Crystal & Case & Functional & Remark & Arrhenius activation energy of the reaction from the adsorbed state (250 °C) [eV] & Log10 of the prefactor of the reaction from the adsorbed state in s⁻¹ (250 °C) & Log10 of the rate constant of the reaction from the adsorbed state in s⁻¹ (250 °C) & Log10 of the reverse rate constant in s⁻¹ (250 °C) & Arrhenius activation energy of desorption of the gaseous product (250 °C) [eV] & Log10 of the prefactor of desorption of the gaseous product in s⁻¹ (250 °C) \\
\hline
amorphous Ta2O5 (OH density 4.7 nm⁻²) with MoCl5 dissociatively chemisorbed as MoCl4* and Cl* (the Mo atom having extracted one surface O in the relaxed product) & reaction MoOCl4* + H2 → MoHOCl3* + HCl, 1.27 nm² cell, gas at 10 Pa & transition-state theory on r2SCAN+rVV10 & not checked against measurements; one patch of a glass that a learned potential made; the precursor's own reaction is doubtful; the reference surface relaxed to a lower form; the slab has a lower form & 1.10 & 10.1 & -0.5 & 10.3 & 0.38 & 15.2 \\